crystal  symmetry  case  method  remark  result
SZn  No. 216  slip by 1/2[1-10] on the (111) plane, glide-set plane  r2SCAN  not checked against measurements  unstable stacking energy, atoms relaxed laterally as well as along the fault normal 774 mJ/m²; position of the unstable stacking fault as a fraction of the slip vector (normal and lateral relaxation) 0.75
rock salt-type AlN:Ca,Hf (8.33% Ca, 8.33% Hf, relative to all cations)  -  fully relaxed, single Al40Ca4Hf4N48 SQS  r²SCAN+rVV10  -  cell volume divided by the number of cation sites 18.18 Å^3
phosphorus–osmium neutral-atom pair in isolation  -  collision: head-on, energy: CM frame, electronic state: lowest found  scalar-relativistic ωB97M-V  not checked against measurements  minimum internuclear distance at a collision energy of 1000 eV 0.577 Å; minimum internuclear distance at a collision energy of 3000 eV 0.4062 Å
gaseous AlH(OH2)⁻  -  doublet, in loosely held pieces, anion of: aquahydridoaluminium  ωB97X-D3(BJ)  -  zero-point vibrational energy 0.751 eV; lowest harmonic vibrational frequency 96 cm-1; ω_max (harmonic) 3814 cm-1
one N atom replacing one O atom in a-InGaZnO4 at a reduced density of 5.53 g/cm³  -  oxygen position formerly bound to one gallium (1.90 Å) and three indium atoms (2.25, 2.25, 2.32 Å)  HISS  a learned potential made the glass; not checked against measurements, and a related check on crystals missed; one site in one model  trap depth Ec − Et (-/+) 1.06 eV; trap level Et − Ev (-/+) 2.36 eV
P21/c monoclinic phase of Hf0.5Zr0.5O2 with Ge dopants occupying 6.25% of cation sites  -  film constrained in plane to the (001) net of the polar phase, biaxially strained by +2%, own lowest-energy orientation, alloy modeled by one Hf15Zr15Ge2O64 SQS  r2SCAN  not checked against measurements  short lattice constant of the pseudocubic cell 5.110 Å; intermediate pseudo-cubic cell parameter 5.129 Å; longest pseudocubic axis 5.408 Å
bare Pt(111)  -  ordered monolayer of the thiol C12H26S (R-SH → RS* + ½ H2, R = dodecyl)  optB88-vdW on rev-vdW-DF2 geometries  this kind of calculation missed its lab check  packing density with the lowest energy per molecule among 3.75, 4.28 and 5 3.75 molecules/nm²
free-standing (010) slab of polar orthorhombic (Pca21) Hf0.5Zr0.5O2 with 6 cation layers  -  polar axis along c, alternating Hf/Zr layers, 1 extra O per 27 Å² on each face, bound as peroxide  LDA on r²SCAN+rVV10 geometries  not checked against measurements  surface energy (mean of both faces, relative to the crystal and free O2 at 0 K) 2.00 J/m2; E_rel w.r.t. monoclinic P21/c bulk and O2(g) at 0 K 595.1 meV per cation; parent-crystal ΔE vs. bulk monoclinic (P21/c) 43.3 meV per cation; ΔE per O added as peroxide (from bare film + O2, ΔE < 0 favourable) -0.045 eV; vacuum-level difference ΔE_vac between the two sides (absolute value) 0.09 eV
aqueous-phase conversion of [MoO2(O2)(OH)]⁻ to [MoO(O2)2(OH)]⁻ by H2O2 with release of H2O  -  ligand, in any protonation state: peroxide  DLPNO-CCSD(T)/CBS//B3LYP-D4 plus ωB97M-V/SMD solvation with no outer waters  not checked against measurements, and ωB97M-V/SMD's mean absolute error on binding constants is 8.1 log units  log_10 K (25 °C) 5.4
gaseous SiHF2Br⁻  -  doublet, anion of: bromodifluorosilane  ωB97X-D3(BJ)  -  zero-point vibrational energy 0.379 eV; lowest harmonic vibrational frequency 136 cm-1; ω_max (harmonic) 2121 cm-1
gas-phase reaction e + TiClBr2 → TiClBr + Br⁺ + 2e  -  -  B2GP-PLYP-D3(BJ)//ωB97X-D3(BJ)  not checked against measurements  thermochemical threshold at 0 K 15.49 eV
amorphous In-Ga-Zn oxide (In:Ga:Zn = 1:3:6)  -  O vacancy (charge +1; the missing O was bonded to 2 Ga and 2 Zn; nearest metals Ga at 1.9 Å, Zn at 2.4 Å, Zn at 2.4 Å, Ga at 2.7 Å and Ga at 3.5 Å)  LAK on r²SCAN geometries  not checked against measurements; a learned potential made the glass; this form is never the stable one in HSE06  standard deviation σ of the entire In, Ga and H hyperfine pattern in ESR 105.1 mT; square root of the second central moment of the full EPR spectrum due to In, Ga and H hyperfine interactions without the nucleus contributing most 2.2 mT; participation ratio (PR) of the spin density as a fraction of a roughly 150-atom cell 0.035
amorphous In-Ga-Zn oxide (In:Ga:Zn = 4:2:3)  -  O atom (neighbours In at 2.16 Å (which has 5 O), In at 2.17 Å (6 O), In at 2.20 Å (6 O), In at 2.26 Å (6 O)), defect-free, quenched sample 2, 1 eV broadening, energy scale calibrated to ZnO's measured peak  r²SCAN with half a core hole  not checked against measurements; a learned potential made the glass  X-ray absorption cross-section σ at O K-edge peak 1 of 2 0.99 Mb; σ_abs at O K-edge peak 2 of 2 0.93 Mb
cuprite (Cu2O)  -  pair made of a N-on-O substitution and a N-on-O substitution, charge -1, D2d symmetry, atom: the other of the defect's two N, with 4 Cu as neighbours  r2SCAN  a nearby empty level may soften the modes too much  largest eigenvalue of the on-site force-constant matrix (all other atoms held fixed) 21.8 eV/Å²; on-site IFC (intermediate axis, other atoms fixed) 21.6 eV/Å²; lowest eigenvalue of the single-atom Hessian (all other atoms frozen) 20.2 eV/Å²
(001) face of bare monoclinic WO3  -  ordered monolayer of the phosphonic acid C18H39O3P (R-PO(OH)2 → RPO3H* + H*, R = octadecyl, H* on a surface anion), 2-molecule cell, 3.69 molecules/nm²  optB88-vdW on rev-vdW-DF2 geometries  this kind of calculation missed its lab check; such changes were mostly too negative; protons moved, so the layer isn't quite the equation's product  surface-dipole contribution to the work function change on coating (vacuum-level step, no band bending) -2.00 eV
2×1 reconstruction of the Si0.5Ge0.5 (100) surface terminated with one hydrogen per dimerized atom  -  Mo(CO)6 adsorbed, 1.22 nm² surface unit cell  r²SCAN+rVV10  one random arrangement of the alloy  Δμ per cell on adsorption (positive for positive end outward) 0.01 e Å; zero-point correction to the adsorption energy, ΔE_ZPE 0.01 eV; harmonic ΔS of adsorption at 250 °C and 1 bar -167 J/(mol K)
wet-etch step in which HF in water breaks the Si-N bond of the SiCN cluster model Si(NH2)3-N(CH3)2  -  associative pathway, 3 additional explicit waters, etchant concentration 1 mol/L  LC-ωPBE-D3(BJ)/SMD//B3LYP-D4  this method missed its lab check  relative Gibbs energy of the pre-reactive complex (25 °C, separated reactants as zero) -36.0 kJ/mol; ΔG of TS1 for Si-F bond formation at 25 °C with respect to the separate reactants -9.1 kJ/mol; free energy of the adduct intermediate relative to the isolated reactants at 25 °C -56.1 kJ/mol; Gibbs free energy of TS2 (Si–N bond cleavage) relative to the separated reactants at 25 °C -42.5 kJ/mol; Gibbs free energy of the product complex relative to the separated reactants at 25 °C -98.7 kJ/mol
the gas-phase ion-pair formation e⁻ + Si(NMe2)2(OH) → Si(NMe2)2⁺ + OH⁻ + e⁻  -  -  ωB97M-V//ωB97X-D3(BJ)  not checked against measurements  thermochemical threshold at 0 K 9.17 eV
fluorine-terminated rutile SnO2(110) at 9.3 F nm⁻²  -  reaction Sn(acac)2* + 2 F* → Sn vacancy + SnF2(acac)2(g) at a top Sn atom (originally bonded to 5 O and 1 F), surface unit cell of 1.29 nm²  r²SCAN+rVV10  not checked against measurements; a state may be metastable; sensitive to the slab's thickness  desorption energy (E_des) of the etch product 3.89 eV
ion-pair production in the gas phase (e + AuCl(CO) → CO⁺ + AuCl⁻ + e)  -  -  r²SCAN-D4//ωB97X-D3(BJ)  not checked against measurements  thermochemical threshold at 0 K 14.29 eV
reaction (SiCl3)2O(g) → SiCl3O(g) + SiCl3(g)  -  parent molecule: hexachlorodisiloxane  ωB97M-V//ωB97X-D3(BJ)  not checked against measurements  dissociation energy at 0 K 5.94 eV
amorphous GaZnO_x (Ga/Zn = 1/1)  -  H atom (neighbours Ga at 1.70 Å (which has 3 O), Zn at 1.70 Å (3 O); nearest O at 2.61 and 2.76 Å) at an O vacancy holding one H (charge 0; as H on metal; the missing O was bonded to 2 Ga and 2 Zn; nearest metals Zn at 1.9 Å, Ga at 2.1 Å, Ga at 2.1 Å, Zn at 2.3 Å and Zn at 3.2 Å)  LAK on r²SCAN geometries  a learned potential made the glass; this form is never the stable one in HSE06  s-orbital spin population in the atom's PAW sphere 0.007 electrons
OH-terminated amorphous SiO2 (4.1 OH nm⁻²)  -  reaction O-[C3H9Si]* + Hf(NEtMe)4 → O-Hf(NEtMe)3* + [C3H9Si]NEtMe (Hf(NEtMe)4 = tetrakis(ethylmethylamido)hafnium) at a full inhibitor layer of (dimethylamino)trimethylsilane (bound by SiMe3(NMe2) + H* → SiC3H9* + C2H7N; 2.8 per nm²), less one molecule per cell,, 1.45 nm² surface unit cell  rev-vdW-DF2//r²SCAN+rVV10  not checked against measurements; one patch of a glass that a learned potential made; the slab has a lower form  energy of the transition state with respect to the separated reactants 1.74 eV; activation energy Ea referenced to the adsorbed state 2.49 eV; reaction energy to the adsorbed products, relative to the separated reactants 0.26 eV
wurtzite GaN  -  pair made of a Si-on-Ga substitution and a N vacancy, M_tot = 1 μ_B at q = +3, M_tot = 0 μ_B at q = +2, metastable state at q = +3  HISS  one charge is never the lowest (negative U); the pair isn't bound at some charges; such barriers missed their lab check, and real ones can be far lower  ΔEb for electron capture, q = +3 (classical, from potential energy curves along the configuration coordinate) 1.76 eV; Marcus barrier height for electron trapping at the defect with charge +3 1.56 eV; classical hole capture barrier at charge +2 from the configuration coordinate diagram 0.05 eV; Marcus barrier for hole capture in charge state +2 0.05 eV